Q: What does PBEsol+D3 give for Hg₂MgSTe₃Zn (space group #38)?
A: The volume is 29 Å³/atom.

Task: estimate the r2SCAN+D3(BJ) result for Se₅TeV₃ (space group #8).
Answer: volume 20 Å³/atom